ScGe (Cmcm) / r2SCAN, from the Fermi surface / mean plasma frequency: 4.01 eV
Ti2RuRh (Fm-3m) / DFT-r2SCAN / density: 8.56 g/cm³ / atomization energy per atom: 6.07 eV per atom / density of states at the Fermi level: 0.834 per eV per atom
Li2LuAlC2 (P3m1) / r2SCAN+rVV10 / V/N: 10.7 A^3/atom
LuGaTe2 (Fd-3m) / DFT-r2SCAN / calculated bandgap energy: 0.74 eV
PbGe2Se2S (Cc) / r2SCAN+rVV10 / density: 6.06 g/cm³ / atomization energy per atom: 3.65 eV per atom
Li2PdPb (F-43m) / PBEsol with the coupling to phonons / Sommerfeld coefficient: 4.81 mJ/(mol K²)
LaInO2 (P-3m1) / DFT-r2SCAN / calculated E_g (direct): 0.83 eV
ScCoH3 (Pm-3m) / DFT-r2SCAN / net magnetization: 0.00 μB/atom
Mg2HgIn2 (I4/mmm) / r2SCAN+rVV10 / density: 7.14 g/cm³ / atomization energy per atom: 2.07 eV per atom / density of states at the Fermi level: 0.353 per eV per atom
SnSO4 (Pnma) / DFT-r2SCAN / density: 3.99 g/cm³ / signed distance to the hull of all other phases (positive above): 45 meV atom⁻¹ / atomization energy per atom: 4.39 eV per atom; vs experimental value: density = 4.15 g/cm³ (orthorhombic, 298 K)
YBC (Cmcm) / r2SCAN+rVV10 / V/N: 12.9 A^3/atom
Cs2TlBiCl6 (R-3) / DFT-r2SCAN / ε_inf: 3.45